First-principles data

Crystal; System; Method; Remark; Result
ScF₃(100) (5-fold-coordinated site); ligand transfer F* + BCl3 → Cl* + BFCl2, which hands Cl to a top Sc atom (originally bonded to 5 F), cell area 1.62 nm²; rev-vdW-DF2//r²SCAN+rVV10; "r2SCAN+rVV10 missed its lab check on barriers; a higher saddle may lie on the way; a lower path may exist; a more strongly bound state lies off this path"; maximum energy climb along the path through desorption, from any state to a later one 0.98 eV
α-SiO₂ (cristobalite) (101) functionalized with 4.9 NH₂ groups per nm²; etch step (*O)3SiF + HF(g) + HF(g) → (*O)2SiF2 + *OH + HF(g) (HF breaking the Si-O back bond, with a second HF as the proton's relay), in-plane cell area of 1.63 nm²; HSE06-D3(BJ)//r²SCAN+rVV10 with a ωB97M-V cluster correction; "r2SCAN+rVV10 missed its lab check on barriers; a better way to the gas may need less; the surface is metastable, as it has a lower form"; overall activation barrier including desorption (largest uphill energy difference from any state to a later one) 1.39 eV
outward N diffusion at Ti₅Si₃(0001) (Si/Ti termination); weakest-bound of 2 N adatoms per supercell (4.2 atoms/nm²), from its preferred site 2.15 to 4.3 Å below the surface to its preferred subsurface site in the top 2.15 Å, others still adsorbed; r²SCAN+rVV10 on rescaled rev-vdW-DF2 geometries; "not checked against measurements; the slab may have a lower magnetic state"; effective barrier for the overall process, ZPE not included 3.50 eV